First-principles data

r²SCAN gives Fe₃Pd₈(021) surface in Cmmm a surface energy of 1.9 J/m².
r²SCAN predicts that Sc₃Ga₂Ge₃(114) surface in Cmcm has a surface energy of 0.9 J/m².
r²SCAN predicts that Li₂SrMg₁₀(001) surface in Fmmm has a surface energy of 0.7 J/m².
r²SCAN gives ErFeIr(103) surface in Imma a surface energy of 2.0 J/m².
r²SCAN gives Ag₇AuTa₄Nb₄O₂₄(101) surface in I4mm a surface energy of 1.0 J/m².
r²SCAN predicts that the (01-18) surface of Fe3Co2 in R-3m has a surface energy of 2.7 J/m².
r²SCAN predicts that MoP₂(021) surface in Cmc2₁ has a surface energy of 1.6 J/m².
r²SCAN+rVV10 predicts that double perovskite Ba₂MgWO₆(210) surface in Fm3̄m has a surface energy of 1.5 J/m².
r²SCAN gives Ti₂TaC₃(203) surface in Pnma a surface energy of 1.7 J/m².
r²SCAN predicts that DyNiSi₂(111) surface in Cmcm (non-spin-polarized) has a surface energy of 1.6 J/m².
r²SCAN predicts that CdZn₂Se₃(221̄) surface in Cc has a surface energy of 0.5 J/m².
r²SCAN predicts that Sc₈Ti₉RhB₃₆(011̄5) surface in R3̄m has a surface energy of 3.2 J/m².
r²SCAN predicts that MoIr₂(010) surface in Cmcm has a surface energy of 2.9 J/m².
r²SCAN gives ZrIrAl(101̄1) surface in P6̄2m a surface energy of 1.9 J/m².
r²SCAN predicts that the (10-1) surface of Ni3RuSi4 in Pm (no spin) has a surface energy of 1.9 J/m².
r²SCAN+rVV10 gives KV₃O₈(102̄) surface in P2₁/m a surface energy of 0.4 J/m².
r²SCAN predicts that the (001) surface of Sc2Au in Pnma has a surface energy of 1.5 J/m².
r²SCAN predicts that Mg₄Mo₂O₉(114) surface in C2/c has a surface energy of 0.9 J/m².
r²SCAN gives Gd₄CCl₅(001) surface in C2/m a surface energy of 0.3 J/m².
r²SCAN gives Hf₂ZrAs(112) surface in Cmcm a surface energy of 1.9 J/m².
r²SCAN predicts that BaAuSb(101̄3) surface in P6₃/mmc has a surface energy of 0.7 J/m².
r²SCAN+U gives Mg₃Ni₃MnO₈(001) surface in C2/m a surface energy of 1.2 J/m².
r²SCAN predicts that CaB₄(100) surface in P4/mbm has a surface energy of 2.1 J/m².
r²SCAN predicts that the (21-30) surface of Zr6RuBi2 in P-62m has a surface energy of 1.4 J/m².